Simulation summary

InGa2PAs2 (space group #156) by r2SCAN meta-GGA => length of lattice vector a 4.042 Å, unit cell dimension c 20.13 Å
LaSc2NO2 (space group #164), neutral La vacancy, 54-atom cell by DFT-LDA => electronic DOS in a window of about ±0.4 eV centered on the Fermi energy 0.240 states/eV per atom